Calculated properties

Task: estimate the vdW-DF3-opt2 result for VTaTi2Ge2 in P-4m2, No. 115.
Answer: density of states N(E) averaged over approximately EF ± 0.2 eV 0.575 states/eV per atom

Q: What does r²SCAN give for AlAu2Mg in P4/mmm, No. 123?
A: The density of states N(E) averaged over approximately EF ± 0.2 eV is 0.245 states/eV per atom, the ⟨vF⟩ is 12.92 10⁵ m/s, the arithmetic mean of the Voigt and Reuss shear moduli is 32.93 GPa, the VRH Young's modulus is 90.30 GPa, the C11 is 184.4 GPa and the C12 is 64.88 GPa.

Task: estimate the GGA-PBEsol result for Hf2InC MAX phase in P63/mmc (at 4 GPa).
Answer: density of states N(E) averaged over approximately EF ± 0.2 eV 0.241 states/eV per atom

Task: estimate the SG4 result for CuAuTa in P-6m2, No. 187.
Answer: density of states N(E) averaged over approximately EF ± 0.2 eV 0.319 states/eV per atom, ⟨vF⟩ 6.095 10⁵ m/s, isotropically averaged Drude plasma energy 4.889 eV, intraband plasma energy for polarisation parallel to the basal plane 3.052 eV, intraband plasma energy for polarisation parallel to the c axis 7.285 eV and (ρλ)_avg over directions 14.54 10⁻¹⁶ Ω m²

Task: estimate the HSE result for B19′ TiNi (+1.2% [100]/[010] shear strain).
Answer: density of states N(E) averaged over approximately EF ± 0.2 eV 0.263 states/eV per atom, ⟨vF⟩ 4.095 10⁵ m/s, elastic strain energy 0.627 meV per atom and tangential stress 1.186 GPa

Q: What does revTPSS give for AlCuRhTi in F-43m, No. 216?
A: The density of states N(E) averaged over approximately EF ± 0.2 eV is 0.799 states/eV per atom and the ⟨vF⟩ is 2.865 10⁵ m/s.

Task: estimate the DFT-LDA result for InAuSc in F-43m, No. 216.
Answer: density of states N(E) averaged over approximately EF ± 0.2 eV 1.145 states/eV per atom, ⟨vF⟩ 2.610 10⁵ m/s, arithmetic mean of the Voigt and Reuss shear moduli 21.91 GPa, VRH Young's modulus 61.49 GPa, C11 138.2 GPa and C12 89.80 GPa

Task: estimate the SCAN result for MgZr2In in Fm-3m.
Answer: density of states N(E) averaged over approximately EF ± 0.2 eV 0.806 states/eV per atom and ⟨vF⟩ 2.982 10⁵ m/s